Simulation summary

Ag6Si2O7 (P2/c) (+1.5% uniaxial strain along [010]) was studied in GW (G0W0 from PBEsol), where its onset of strong absorption (10 per μm) equals 2.605 eV, its reflectance at 589 nm equals 17.72 %, its refractive index at 589 nm equals 2.445, its extinction coefficient at 589 nm equals 0.134, its refractive index at 193 nm equals 2.023 and its extinction coefficient at 193 nm equals 0.841.
Sb6AlN3As4 (R3m) was studied in DFT-r2SCAN (remark: doubtful: it includes the strain energy of another functional's geometry), where its formation energy equals 0.29 eV per atom.
Cd4Pd2GaAl (P-6m2) (-2.4% biaxial strain in the (0001) plane) was studied in DFT-r2SCAN, where its volume equals 17.9 Å³ per atom.
ScSi (Pnma) was studied in LDA (VWN), where its density of states within about 0.2 eV of the Fermi level equals 0.521 states/eV per atom.